Task: estimate the DFT (r2SCAN) result for Ti4Ta2Sn3C4 (R3m, no. 160).
Answer: B0 161 GPa

Task: estimate the DFT (r2SCAN) result for Y2ScTiGe2 (P42/mmc).
Answer: B0 82 GPa

Task: estimate the DFT (PBEsol) result for ZrNbNi6 (Pmm2, no. 25).
Answer: B0 212 GPa

Q: What does DFT (r2SCAN) give for orthorhombic perovskite SrHfO3 (Pnma, no. 62)?
A: The B0 is 167 GPa.

Q: What does DFT (r2SCAN) give for Cs10LaIr9O30 (R-3m, no. 166)?
A: The B0 is 54 GPa.

Task: estimate the DFT (r2SCAN) result for Zr2MoRe2Os (Cmcm, no. 63).
Answer: B0 250 GPa

Q: What does DFT (r2SCAN) give for Ba2TiTaO6 (Fm-3m, no. 225)?
A: The B0 is 156 GPa.

Task: estimate the DFT (r2SCAN) result for Nb5WOs2 (P-4m2, no. 115).
Answer: B0 254 GPa

Task: estimate the r²SCAN+rVV10 result for LiLa3SnTe3 (P2_1/m, no. 11).
Answer: B0 40 GPa

Q: What does r²SCAN+rVV10 give for TlAs (F-43m, no. 216)?
A: The B0 is 49 GPa.

Task: estimate the DFT (r2SCAN) result for Ni3Ga2Si (P-3m1, no. 164).
Answer: B0 187 GPa

Q: What does r²SCAN+U give for VAsO3 (Pnma, no. 62)?
A: The B0 is 156 GPa.